Computed values

Q: What does revTPSS give for YInGa₂N₄ (Pmmm) (remark: doubtful)?
A: The density of states within about 0.2 eV of the Fermi level is 0.104 states/eV per atom.

Q: What does PBE+D3(BJ) give for hcp copper?
A: The density of states within about 0.2 eV of the Fermi level is 0.327 states/eV per atom and the mean Fermi velocity is 9.584 10⁵ m/s.

Q: What does PBEsol give for InPN₂ (P3m1)?
A: The density of states within about 0.2 eV of the Fermi level is 0.233 states/eV per atom and the mean Fermi velocity is 4.883 10⁵ m/s.

Q: What does PBE give for Mo₃CrN₄ (P3̄m1) (-0.8% [11̄00] uniaxial strain)?
A: The density of states within about 0.2 eV of the Fermi level is 0.572 states/eV per atom.